DFT results

## Sb$_3$AsN$_4$O$_4$ (P1, triclinic)
HSE06 results
computed VBM–CBM gap: 2.90 eV

## CsLi$_2$Cl$_3$ (Immm, orthorhombic), lattice parameters set to Li$_2$TlCl$_3$ values
HSE06 results
computed VBM–CBM gap: 6.78 eV